Computed values

Within WC, hexagonal close-packed Pt (remark: doubtful: it includes the strain energy of another functional's geometry) is found to have a structural energy difference ΔE relative to the fcc phase of 64.00 meV per atom.
hcp Ir was studied in AM05 (remark: doubtful: it includes the strain energy of another functional's geometry), where its structural energy difference ΔE relative to the fcc phase equals 83.62 meV per atom.
orthorhombic Ce in Cmcm was studied in PBEsol, where its structural energy difference ΔE relative to the fcc phase equals 20.18 meV per atom.
hcp Cu in P6_3/mmc was studied in EAM (force field), where its structural energy difference ΔE relative to the fcc phase equals 3.07 meV per atom.
2H-Ag was studied in PET-OMat-S (machine-learned potential), where its structural energy difference ΔE relative to the fcc phase equals -0.38 meV per atom.
Within TPSS, tetragonal Al in I4/mmm (remark: doubtful: it includes the strain energy of another functional's geometry) is found to have a structural energy difference ΔE relative to the fcc phase of 82.46 meV per atom.
hexagonal Ni in P6_3/mmc (started as P63/mmc) was studied in PET-OMat-S (machine-learned potential), where its structural energy difference ΔE relative to the fcc phase equals 13.12 meV per atom.
orthorhombic Pd in Cmcm was studied in MACE-MPA-0 (machine-learned potential), where its structural energy difference ΔE relative to the fcc phase equals 148.0 meV per atom.
bcc Ca was studied in PBE (remark: doubtful: it includes the strain energy of another functional's geometry), where its structural energy difference ΔE relative to the fcc phase equals 15.10 meV per atom.
W was studied in LDA (remark: doubtful: it includes the strain energy of another functional's geometry), where its structural energy difference ΔE relative to the fcc phase equals -510.9 meV per atom.
Within GFN1-xTB (tight binding), cubic Ru in Im-3m is found to have a structural energy difference ΔE relative to the fcc phase of 537.1 meV per atom.
hcp Mn in P63/mmc was studied in rSCAN (remark: doubtful: it includes the strain energy of another functional's geometry), where its structural energy difference ΔE relative to the fcc phase equals -20.90 meV per atom.